DFT results

When gaseous Al(OAc)3 (name: tris(acetato)aluminium) is calculated with binary-encounter-Bethe (BEB) theory on Hartree-Fock orbitals with an ωB97M-V threshold (remark: not checked against measurements), the total electron-impact ionization cross section at 100 eV is 21.9 Å², the total electron-impact ionization cross section at 200 eV is 18.6 Å², the total electron-impact ionization cross section at 500 eV is 11.5 Å² and the total electron-impact ionization cross section at 1000 eV is 7.12 Å².
When gaseous NH2F (name: fluoroamine) is calculated with binary-encounter-Bethe (BEB) theory on Hartree-Fock orbitals with an ωB97M-V threshold (remark: not checked against measurements), the total electron-impact ionization cross section at 100 eV is 3.55 Å², the total electron-impact ionization cross section at 200 eV is 3.15 Å², the total electron-impact ionization cross section at 500 eV is 2.02 Å² and the total electron-impact ionization cross section at 1000 eV is 1.27 Å².